We ran HSE06, on the structure from r²SCAN+rVV10, of the electrons alone, at long wavelengths on orthorhombic NbCu3S4 (Fmm2, no. 42) and found that its refractive index in HSE06 is 2.596 and its birefringence in HSE06 is 0.389.

We ran HSE06, on the structure from r²SCAN, of the electrons alone, at long wavelengths on half-Heusler CoTiSb (F-43m, no. 216) and found that its refractive index in HSE06 is 4.126 and its birefringence in HSE06 is 0.000.

We ran HSE06, on the structure from HSEsol, of the electrons alone, at long wavelengths on trigonal MgCu2S2 (P-3m1, no. 164) and found that its refractive index in HSE06 is 2.589 and its birefringence in HSE06 is 0.033.

When orthorhombic TaHf2LuO8 (Cmc21, no. 36) is calculated with HSE06, on the structure from r²SCAN, of the electrons alone, at long wavelengths, the refractive index in HSE06 is 2.070 and the birefringence in HSE06 is 0.084.